C2NbSi in R3m, +0.75% uniaxial strain along [1-100] by PBEsol → cell parameter along the c axis 16.54 Å, mass density 4.944 g cm⁻³, ⟨dNN⟩ 1.956 Å, shortest Nb–X distance (X in the first shell) 2.041 Å, maximum first-shell Nb–neighbour separation r_max 2.156 Å, average strain perpendicular to the loading direction -0.181 %
K4P2Zn in R-3m by PET-OMat-S (machine-learned potential) → E_form -0.42 eV/atom